| Crystal | System | Method | Remark | Vacuum level on the side the polarization points toward minus that on the opposite side [eV] |
|---|---|---|---|---|
| unsupported 8-cation-layer (001) slab cleaved from ferroelectric o-ZrO2 (Pca21) | [001] polar axis, two-sided H2O adsorption, 2 per side per 27 Å² cell, sides defined by the as-cut polarization | r2SCAN on r2SCAN+rVV10 geometries | not checked against measurements; the film left that phase as it relaxed, and what it became depends on the search; sensitive to the arrangement of H | 0.00 |